Calculated properties

We ran optB86b-vdW on tin replacing manganese (5-fold site) in manganese nitride Mn4N3 (space group I4/mmm) (1/20 substitution) (remark: doubtful: it includes the strain energy of another functional's geometry) and found that its ΔE_sub is 2.77 eV.

When antimony replacing tin (site 3 of 4) in La3Ru2Sn7 intermetallic (space group P2/m) (1/14 substitution) is calculated with PET-MAD-S 1.6 (machine-learned potential), the ΔE_sub is -0.14 eV.

When gallium replacing cadmium (site 6 of 7) in ordered Mg0.125Cd0.875S0.125Se0.875 (space group P3m1) (1/21 substitution) is calculated with r2SCAN meta-GGA, the ΔE_sub is 1.14 eV.

When sodium replacing lead in lead oxide PbO2 (space group Pnma) (1/8 substitution) is calculated with r2SCAN+SOC (remark: doubtful: it includes the strain energy of another functional's geometry), the ΔE_sub is 4.30 eV.